When NaK3ZrSe2S2 in Cmm2, #35 is calculated with PET-MAD-S 1.6+D3(BJ) (machine-learned potential), the formation energy per atom is -1.39 eV atom⁻¹.
When HfSiO4 in Cmmm is calculated with LDA, the formation energy per atom is -3.28 eV atom⁻¹. Experimentally, HfSiO4 (hafnon (zircon structure), I41/amd) has a formation enthalpy of -3.5422 eV/atom (298 K, drop solution calorimetry).